Calculated properties

Calculations on Sn3Zn2CdN6 (space group P21) with HSE06 yield a theoretical Eg of 1.0 eV.
Calculations on delafossite CoCuO2 with HSE06 yield a theoretical Eg of 2.5 eV.
Calculations on Eu2B2O5 (space group P21/c) with r²SCAN yield a theoretical Eg of 0.2 eV.
Calculations on Mo6LaLiSe6S2 (space group P1) with DD-RSH-CAM with spin-orbit coupling yield a theoretical Eg of 1.3 eV.
Calculations on ZrCl2 (space group P63/mmc) (start: r²SCAN) with GW (G0W0@r2SCAN) yield a theoretical Eg of 1.5 eV.
Calculations on Mg2CoGa2 (space group I4/mmm) with r²SCAN yield a theoretical Eg of 0.0 eV.
Calculations on NiScAs (space group F-43m) with HSE06 yield a theoretical Eg of 0.7 eV.
Calculations on cesium niobate (CsNbO3) (space group Pbcm) with HSE06 yield a theoretical Eg of 5.6 eV.
With HSE06, we obtain for sodium lanthanum titanate (NaLaTi2O6) (space group R32) a theoretical Eg of 3.6 eV.
Calculations on BiPb2KSe4 (space group C2/m) with HSE06 with spin-orbit coupling yield a theoretical Eg of 0.6 eV.
With HSE06, we obtain for MgSc8In22TcS48 (space group P1) a theoretical Eg of 1.9 eV.
With HSE06, we obtain for CdBePo2 (space group I-42d) a theoretical Eg of 1.1 eV.
Calculations on lithium strontium germanate (Li2SrGeO4) (space group I-42m) with HSE06 yield a theoretical Eg of 6.0 eV.
Calculations on HoPaO4 (space group P42/mmc) with HSE06 (remark: 4f levels left out) yield a theoretical Eg of 4.3 eV.
Calculations on LuTlCl6 (space group R-3) with HSE06 yield a theoretical Eg of 3.1 eV.
With HSE06, we obtain for Al2H4BC2P2O8(PO4) (space group P-1) a theoretical Eg of 5.5 eV.